First-principles data

rVV10 gives Hf₂TiSe₆ (R-3, no. 148) (+3% biaxial strain in the (0001) plane) a lowest zone-centre optic mode frequency (negative when imaginary) of 29.12 cm⁻¹.
HSE predicts that Li3VTe4 (P-43m) has a lowest zone-centre optic mode frequency (negative when imaginary) of 29.66 cm⁻¹.
BEEF-vdW gives Hf₂Zr₂C (P4/mmm, no. 123) a lowest zone-centre optic mode frequency (negative when imaginary) of 97.71 cm⁻¹.
LDA gives Na₂TlInBr₄ (P2/m, no. 10) a lowest zone-centre optic mode frequency (negative when imaginary) of 26.96 cm⁻¹.
SevenNet-0 (machine-learned potential) predicts that RbK₂ReO₄ (I-4, no. 82) has a lowest zone-centre optic mode frequency (negative when imaginary) of 67.99 cm⁻¹.
GGA-PBEsol predicts that ordered In₀.₂₅Al₀.₇₅P (P-4m2, no. 115) has a lowest zone-centre optic mode frequency (negative when imaginary) of 73.45 cm⁻¹, an average κ_L at 300 K of 28.48 W/mK, a lattice thermal conductivity κ_⊥ (normal to c) at 300 K of 34.10 W/mK, a lattice thermal conductivity κ_L along c at 300 K of 17.23 W/mK and an orientation-averaged phonon thermal conductivity at 300 K for isotopically pure material of 28.52 W/mK.
rigid-ion Morse (force field) gives ilmenite-type MgGeO₃ (R-3, no. 148) (+1.5% biaxial strain in the (10-10) plane) a lowest zone-centre optic mode frequency (negative when imaginary) of 191.4 cm⁻¹.
SevenNet-l3i5 (machine-learned potential) gives LaPdGa (C2/m, no. 12) a lowest zone-centre optic mode frequency (negative when imaginary) of 60.08 cm⁻¹.
GGA-PBEsol gives Sr₂Au₃Ge (R-3m, no. 166) a lowest zone-centre optic mode frequency (negative when imaginary) of 42.53 cm⁻¹.
HSE gives La₃Zn₂Ga (P4/mmm, no. 123) a lowest zone-centre optic mode frequency (negative when imaginary) of 55.64 cm⁻¹.
r²SCAN gives Y₂O₂Te (I4/mmm, no. 139) (+0.8% biaxial strain in the (110) plane) a lowest zone-centre optic mode frequency (negative when imaginary) of 58.28 cm⁻¹.
MACE-MPA-0 (machine-learned potential) gives MgYGaGe2 (P3m1) a lowest zone-centre optic mode frequency (negative when imaginary) of 80.97 cm⁻¹.
SevenNet-l3i5 (machine-learned potential) gives MgAu₂Sn (Pm, no. 6) (remark: doubtful) a lowest zone-centre optic mode frequency (negative when imaginary) of 34.43 cm⁻¹.
MACE-MPA-0 (machine-learned potential) predicts that Hf₂W₃Mn (R-3m, no. 166) has a lowest zone-centre optic mode frequency (negative when imaginary) of 105.7 cm⁻¹.
PET-OMat-S (machine-learned potential) gives CdHg4Se3Te2 (Imm2) (+1.6% biaxial strain in the (001) plane, other dimensions held) a lowest zone-centre optic mode frequency (negative when imaginary) of 22.13 cm⁻¹.
r²SCAN gives ordered Sc₃Ta₀.₅Nb₀.₅O (Fm-3m, no. 225) a lowest zone-centre optic mode frequency (negative when imaginary) of 57.02 cm⁻¹.
GGA-PBEsol predicts that Mn₂SnNi₉ (P-3m1, no. 164) has a lowest zone-centre optic mode frequency (negative when imaginary) of 106.0 cm⁻¹.
r²SCAN predicts that ordered Mg₀.₅Hg₀.₅GeAs₂ (I-4, no. 82) (-1.2% uniaxial strain along [001]) has a lowest zone-centre optic mode frequency (negative when imaginary) of 41.59 cm⁻¹.
HSE predicts that KNaMg2Bi2 (P4mm) has a lowest zone-centre optic mode frequency (negative when imaginary) of 57.22 cm⁻¹.
LDA+U predicts that BaSrZnMoO₆ (F-43m, no. 216) has a lowest zone-centre optic mode frequency (negative when imaginary) of -103.3 cm⁻¹, an average high-frequency dielectric constant of 5.197, a directionally averaged long-wavelength refractive index of 2.280 and a birefringence (n_e − n_o) of 0.000.
PET-MAD-S 1.6 (machine-learned potential) gives Zr3CuAl3Si2 (P-62m) a lowest zone-centre optic mode frequency (negative when imaginary) of 124.4 cm⁻¹.
MACE-MPA-0 (machine-learned potential) predicts that VNb₂CN₂ (I4/mmm, no. 139) has a lowest zone-centre optic mode frequency (negative when imaginary) of 92.74 cm⁻¹.
MACE-MPA-0 (machine-learned potential) predicts that Nb₂MoAu₂ (I4/mmm, no. 139) has a lowest zone-centre optic mode frequency (negative when imaginary) of 73.91 cm⁻¹.
WC gives KMg4SbBi2 (P4/mmm) (+2.4% uniaxial strain along [001], other dimensions held) a lowest zone-centre optic mode frequency (negative when imaginary) of 42.94 cm⁻¹.
r²SCAN predicts that HfZrTa2Ge2 (I4mm) (-1% uniaxial strain along [110]) has a lowest zone-centre optic mode frequency (negative when imaginary) of 101.2 cm⁻¹.
GFN1-xTB (tight binding) gives GeBi₂SeTe₃ (R3m, no. 160) (+2.4% biaxial strain in the (11-20) plane) a lowest zone-centre optic mode frequency (negative when imaginary) of 27.19 cm⁻¹.
HSE gives Rb₂CuF₅ (P4/mmm, no. 123) (remark: not the ground state) a lowest zone-centre optic mode frequency (negative when imaginary) of 62.90 cm⁻¹.
r²SCAN gives B19 TiNi (Pmma) a lowest zone-centre optic mode frequency (negative when imaginary) of 107.3 cm⁻¹.
SevenNet-0 (machine-learned potential) predicts that AlNbO4 (Pnc2) (+2.4% uniaxial strain along [100], other dimensions held) has a lowest zone-centre optic mode frequency (negative when imaginary) of 103.8 cm⁻¹.
PET-OMAD-S (machine-learned potential) gives ordered LiSn₀.₅Ge₀.₅SeS (Fmm2, no. 42) a lowest zone-centre optic mode frequency (negative when imaginary) of -46.49 cm⁻¹.
r2SCAN+D3(BJ) predicts that Sn2PtS3Se3 (P3m1) (+2.4% uniaxial strain along [0001]) has a lowest zone-centre optic mode frequency (negative when imaginary) of 17.40 cm⁻¹.
r²SCAN gives ZrTi2Pt3Si3 (P3m1) (+2% biaxial strain in the (0001) plane, other dimensions held) a lowest zone-centre optic mode frequency (negative when imaginary) of 72.24 cm⁻¹, an average high-frequency dielectric constant of 16.39 and a directionally averaged long-wavelength refractive index of 4.048.